According to rev-vdW-DF2, an ordered monolayer of the phosphonic acid C11H25O3P (R-PO(OH)2 → RPO3H* + ½ H2, R = undecyl) on Cu(111) (clean surface) (3.64 molecules per nm², 1 per cell) (remark: this kind of calculation missed its lab check; such changes were mostly too negative) has a change in work function on coating of -1.00 eV.
At the BEEF-vdW on rev-vdW-DF2 geometries level, an ordered monolayer of the carboxylic acid C13H10O2 (R-COOH → RCOO* + ½ H2, R = biphenyl-4-yl) on W(110) (clean surface) (4.72 molecules per nm², 2 per cell) (remark: this kind of calculation missed its lab check; such changes were mostly too negative) shows a change in work function on coating of -2.08 eV.
According to optB88-vdW on rev-vdW-DF2 geometries, an ordered monolayer of the thiol C11H24S (R-SH → RS* + ½ H2, R = undecyl) on bare TiN(100) (4.48 molecules per nm², 2 per cell) (remark: this kind of calculation missed its lab check; such changes were mostly too negative; noisy by about 0.05 eV) has a change in work function on coating of 0.92 eV.
According to optB88-vdW on rev-vdW-DF2 geometries, an ordered monolayer of the sulfonic acid C8H18O3S (R-SO3H → RSO3* + H*, R = octyl, H* on a surface anion) on bare (111)-oriented Cu2O surface (4.84 molecules per nm², 3 per cell) (remark: this kind of calculation missed its lab check; such changes were mostly too negative; a non-stoichiometric surface may be more stable; not every molecule is bonded to the surface; protons moved, so the layer isn't quite the equation's product; includes a rearrangement of the surface) has a change in work function on coating (the step in the vacuum level, with no band bending) of -0.64 eV.
According to BEEF-vdW on rev-vdW-DF2 geometries, an ordered monolayer of the thiol C12H23F3S (R-SH → RS* + ½ H2, R = 12,12,12-trifluorododecyl) on Mo(110) (clean surface) (3.58 molecules per nm², 1 per cell) (remark: this kind of calculation missed its lab check; such changes were mostly too negative) has a change in work function on coating of -0.66 eV.
According to BEEF-vdW on rev-vdW-DF2 geometries, an ordered monolayer of the thiol C12H26S (R-SH → RS* + H*, R = dodecyl, H* on a surface anion) on bare rutile TiO2(110) (2.61 molecules per nm², 1 per cell) (remark: this kind of calculation missed its lab check; sensitive to the slab's thickness; such changes were mostly too negative) has a change in work function on coating (the step in the vacuum level, with no band bending) of -0.68 eV.
According to optB88-vdW on rev-vdW-DF2 geometries, an ordered monolayer of the alcohol C8H18O (R-OH → RO* + ½ H2, R = octyl) on Co(0001) (clean surface) (3.81 molecules per nm², 1 per cell) (remark: this kind of calculation missed its lab check; such changes were mostly too negative; noisy by about 0.05 eV) has a change in work function on coating of -1.80 eV.
At the rev-vdW-DF2 level, an ordered monolayer of the thiol C18H38S (R-SH → RS* + H*, R = octadecyl, H* on a surface anion) on bare (001)-oriented monoclinic HfO2 surface (2.53 molecules per nm², 2 per cell) (remark: this kind of calculation missed its lab check; such changes were mostly too negative; includes a rearrangement of the surface) shows a change in work function on coating (the step in the vacuum level, with no band bending) of -0.63 eV.
At the optB88-vdW on rev-vdW-DF2 geometries level, an ordered monolayer of the sulfonic acid C10H5F17O3S (R-SO3H → RSO3* + H*, R = 1H,1H,2H,2H-perfluorodecyl, H* on a surface anion) on clean (0001) facet of α-phase Al2O3 (2.04 molecules per nm², 2 per cell) (remark: this kind of calculation missed its lab check; such changes were mostly too negative; a surface atom has sunk, which raises the work function, and another form may be as low) shows a change in work function on coating (the step in the vacuum level, with no band bending) of 0.74 eV.
At the r²SCAN+rVV10 on rev-vdW-DF2 geometries level, an ordered monolayer of the thiol C12H10S (R-SH → RS* + ½ H2, R = biphenyl-4-yl) on Ru(0001) (clean surface) (4.54 molecules per nm², 2 per cell) (remark: this kind of calculation missed its lab check; such changes were mostly too negative) shows a change in work function on coating of -2.10 eV.
At the optB88-vdW on rev-vdW-DF2 geometries level, an ordered monolayer of the thiol C11H22S (R-SH → RS* + H*, R = undec-10-enyl, H* on a surface anion) on bare (001)-oriented monoclinic WO3 surface (3.69 molecules per nm², 2 per cell) (remark: this kind of calculation missed its lab check; such changes were mostly too negative; protons moved, so the layer isn't quite the equation's product) shows a change in work function on coating (the step in the vacuum level, with no band bending) of -1.72 eV.
At the rev-vdW-DF2 level, an ordered monolayer of the aminosilane C15H35NSi (O-H* + R-SiMe2(NMe2) → O-SiMe2R* + HNMe2, R = undecyl) on hydroxylated (0001) surface of α-quartz SiO2 (geminal silanols, 9.7 OH/nm²) (2.44 molecules per nm², 2 per cell) (remark: this kind of calculation missed its lab check; such changes were mostly too negative) shows a change in work function on coating (the step in the vacuum level, with no band bending) of -0.66 eV.
According to BEEF-vdW on rev-vdW-DF2 geometries, an ordered monolayer of the carboxylic acid C9H18O2 (R-COOH → RCOO* + ½ H2, R = octyl) on Au(111) (clean surface) (3.92 molecules per nm², 2 per cell) (remark: this kind of calculation missed its lab check; such changes were mostly too negative; without the herringbone reconstruction) has a change in work function on coating of -0.63 eV.
At the r²SCAN+rVV10 on rev-vdW-DF2 geometries level, an ordered monolayer of the thiol C2H6S (R-SH → RS* + H*, R = ethyl, H* on a surface anion) on bare monoclinic ZrO2(-111) (2.25 molecules per nm², 1 per cell) (remark: this kind of calculation missed its lab check; such changes were mostly too negative) shows a change in work function on coating (the step in the vacuum level, with no band bending) of -0.73 eV.
According to optB88-vdW on rev-vdW-DF2 geometries, an ordered monolayer of the aminosilane C12H29NSi (O-H* + R-SiMe2(NMe2) → O-SiMe2R* + HNMe2, R = octyl) on β-phase Si3N4(0001) (areal densities: OH 6.0 nm⁻², NH 6.0 nm⁻²) (2 molecules per nm², 1 per cell) (remark: this kind of calculation missed its lab check; such changes were mostly too negative) has a change in work function on coating (the step in the vacuum level, with no band bending) of -1.09 eV.
According to rev-vdW-DF2, an ordered monolayer of the thiol C18H38S (R-SH → RS* + H*, R = octadecyl, H* on a surface anion) on bare rutile SnO2(110) (2.33 molecules per nm², 1 per cell) (remark: this kind of calculation missed its lab check; sensitive to the slab's thickness; such changes were mostly too negative) has a change in work function on coating (the step in the vacuum level, with no band bending) of -1.09 eV.